First-principles data

| compound | symmetry | case | theory | remark | result |
|---|---|---|---|---|---|
| wurtzite AlN | P6_3mc | zinc–hafnium complex (ZnAl–HfAl), charge -1, spin 1/2, about Cs symmetry, nucleus: N with 3 Al at 1.87 to 1.89 Å and 1 Hf at 2.13 Å, 2.13 Å from the atom with the most spin | r²SCAN on HSE06 geometries | rough, as it's sensitive to the k-mesh; in a test radical the isotropic part was over 25% off the all-electron value | a_iso(¹⁴N) 8.09 MHz; ¹⁴N dipolar HFCC A_dip (A∥ = A_iso + 2A_dip) 1.33 MHz |
| c-BN | - | boron antisite on the nitrogen site (BN), charge -1, spin 1/2, about C3v symmetry, nucleus: N with 4 B at 1.56 Å, 5.04 Å from the atom with the most spin, mean of 3 alike | HSE | - | a_iso(¹⁴N) 0.89 MHz; ¹⁴N dipolar HFCC A_dip (A∥ = A_iso + 2A_dip) 0.23 MHz; ¹⁴N NQCC -0.12 MHz; η_Q 0.31; spin density integrated over the atom's Voronoi cell 0.003 electrons; p-projected spin magnetization within the atom's PAW sphere 0.002 electrons |
| wurtzite GaN | P6_3mc | manganese–indium complex (MnGa–InGa), charge +1, spin 3/2, about C1 symmetry, nucleus: N with 1 Mn at 1.88 Å and 3 Ga at 1.99 to 2.01 Å, 1.88 Å from the atom with the most spin | HSE | - | a_iso(¹⁴N) -3.64 MHz; ¹⁴N dipolar HFCC A_dip (A∥ = A_iso + 2A_dip) -2.28 MHz; ¹⁴N NQCC 1.35 MHz; η_Q 0.37; spin density integrated over the atom's Voronoi cell -0.091 electrons; atomic s spin population ρ_s (PAW sphere) -0.006 electrons |